{"formula": "HfS2(P-3m1):N_S 2.08%, 6.2×10²⁰ cm⁻³", "case": "bulk layered compound, periodic impurities in the neutral charge state, lattice vectors from r2SCAN+rVV10 before doping, SOC off", "xc": "HSE06 on r²SCAN+rVV10 geometries", "remark": "not checked against measurements", "Fermi-surface band velocity as a fraction of the undoped band's, corrected for folding by the dopant superlattice": 0.97, "unfolded spectral weight at the Fermi wave vector kF [%]": 94, "N character of the band at the Fermi surface [%]": 0.4, "contribution of the replaced host atom to the band at the Fermi surface before doping [%]": 2.0}
{"formula": "substitutionally Al-doped w-CdSe (P6₃mc), Al_Cd at 2.78% site fraction of the Cd sublattice, 4.9×10²⁰ cm⁻³", "case": "non-SOC calculation, ordered array of charge-neutral dopants, undoped r2SCAN+rVV10 cell parameters", "xc": "TASK on r²SCAN geometries", "remark": "not checked against measurements", "Fermi-surface band velocity as a fraction of the undoped band's, corrected for folding by the dopant superlattice": 0.99, "unfolded spectral weight at the Fermi wave vector kF [%]": 98, "Al character of the band at the Fermi surface [%]": 1.1, "contribution of the replaced host atom to the band at the Fermi surface before doping [%]": 1.5}
{"formula": "AlP (F-43m) with Mg on 6.25% of the Al sites (1.5×10²¹ cm⁻³)", "case": "periodic array of neutral dopants, at the undoped r2SCAN lattice, no spin-orbit coupling", "xc": "HSE06 on r²SCAN geometries", "remark": "not checked against measurements", "Fermi-surface band velocity as a fraction of the undoped band's, corrected for folding by the dopant superlattice": 0.92, "unfolded spectral weight at the Fermi wave vector kF [%]": 73, "Mg character of the band at the Fermi surface [%]": 1.7, "contribution of the replaced host atom to the band at the Fermi surface before doping [%]": 1.1}
{"formula": "diamond (Fd-3m) with Si_C defects at a concentration of 5.5×10²¹ cm⁻³ (site fraction 3.12%)", "case": "periodic dopants in charge state q = 0, undoped lattice parameters from r2SCAN, w/o SOC", "xc": "TASK on r²SCAN geometries", "remark": "not checked against measurements", "conduction band velocity renormalization v/v_undoped at the nominal Fermi level for one electron per dopant (corrected for Brillouin-zone folding)": 0.98, "spectral weight retained by the unfolded CB at the energy that one electron per dopant would fill it to [%]": 90, "Si character of the CB (at EF for 1 e⁻ per dopant) [%]": 7.8, "projection of the pristine host conduction band onto the atom the dopant replaces, at the Fermi energy assuming one electron per dopant [%]": 3.1}